Calculated properties

An ultrathin sheet of molybdenum(IV) telluride (two monolayers in the same orientation, tellurium above tellurium) was studied in rev-vdW-DF2, where its ionization potential (IP) equals 5.1 eV.